[LDA] NbPtS2Se2 in P2/m (remark: without LO-TO splitting): highest zone-center phonon = 318 cm⁻¹
[GGA-PBE] Th2S3-type Ti2O3 in Pnma, +1% biaxial strain in the (001) plane: energy relative to the unstrained cell = 2.450 meV/atom, mean in-plane stress, positive in tension = 4.538 GPa
[HSE06@PBE] γ-Zn3P2O8 in P21/c: calculated smallest direct gap = 5.787 eV
[SevenNet-l3i5 (machine-learned potential)] cesium silver aluminum hydride (Cs2AgAlH6) in Fm-3m: volume = 15.6 Å³ per atom
[HSE03] MoS3 (molybdenum trisulphide), 2D sheet: calculated band gap = 1.80 eV
[GGA-PBEsol] strontium tin sulfide (SrSnS2) in P21/c: bulk modulus = 36 GPa
[GGA-PBEsol] Ga5P3As2 in R3m: hole mass (harmonic mean over directions) = 0.155 m_e
[SevenNet-l3i5 (machine-learned potential)] Ge3N4 (germanium(IV) nitride) in I-43d: volume = 11.6 Å³ per atom
[r²SCAN] ordered Si0.5Ge0.125Sn0.375 in Cm: lattice constant a = 8.340 Å, lattice constant b = 8.275 Å, lattice constant c = 5.918 Å, density = 4.400 g/cm³, mean distance to the nearest neighbour = 2.486 Å, β of the conventional cell = 90.16 °
[rev-vdW-DF2] CuGeSb2S5 in P3m1, (0001) biaxial strain, ε = -0.5%: strain normal to the (0001) plane = 0.509 %
[GGA-PBE] manganese niobium phosphide (MnNbP2) in P-3m1, under 1.5 GPa pressure: lattice constant a = 3.304 Å, lattice constant c = 6.065 Å, density = 6.077 g/cm³, mean distance to the nearest neighbour = 2.390 Å, shortest distance from Mn to its first shell of neighbours = 2.341 Å, longest distance from Mn to its first shell of neighbours = 2.341 Å
[GGA-PBEsol] Ta5HfN6 in P-62m: volume = 11.4 Å³ per atom